DFT results

* CaMgSi (Pnma): r2SCAN meta-GGA net magnetic moment μ 0.00 Bohr magnetons per atom
* Pb₂Zr₆N₅ (R3̄m): r2SCAN+rVV10 net magnetic moment μ 0.00 Bohr magnetons per atom
* Ba4Ta6O13 (I4/mmm): r2SCAN meta-GGA net magnetic moment μ 0.00 Bohr magnetons per atom
* K2BiNbO6 (Pmc21): r2SCAN meta-GGA net magnetic moment μ 0.00 Bohr magnetons per atom
* Sc₃CO₂ (C2/c): r2SCAN meta-GGA net magnetic moment μ 0.00 Bohr magnetons per atom
* Sr₂IrTaO₆ (P2₁/c): r2SCAN meta-GGA net magnetic moment μ 0.00 Bohr magnetons per atom
* Cr23OsO72 (Pm): r2SCAN+rVV10 (remark: the magnetic order is undecided) net magnetic moment μ 0.02 Bohr magnetons per atom
* InCrNbO₇ (P3̄): r2SCANh net magnetic moment μ 0.00 Bohr magnetons per atom
* W₃PtC₂ (P6̄m2): r2SCAN meta-GGA net magnetic moment μ 0.00 Bohr magnetons per atom
* CsAcTe₂ (R3̄m): r2SCAN+rVV10 net magnetic moment μ 0.00 Bohr magnetons per atom
* Ti₆NbV₇S₂₆ (P3̄): r2SCAN meta-GGA (remark: the magnetic order is undecided) net magnetic moment μ 0.28 Bohr magnetons per atom
* P-phase NaNbO₃: r2SCAN meta-GGA net magnetic moment μ 0.00 Bohr magnetons per atom
* Sr2CuH5 (Ama2): r2SCAN+rVV10 net magnetic moment μ 0.00 Bohr magnetons per atom
* Li₄Bi₂WO₁₀ (Pc): r2SCAN+U net magnetic moment μ 0.00 Bohr magnetons per atom
* Ge₅Te₂ (P3̄m1): r2SCAN+rVV10 net magnetic moment μ 0.00 Bohr magnetons per atom
* NaSc6OsI12 (R-3): r2SCAN meta-GGA (remark: the magnetic order is undecided) net magnetic moment μ 0.00 Bohr magnetons per atom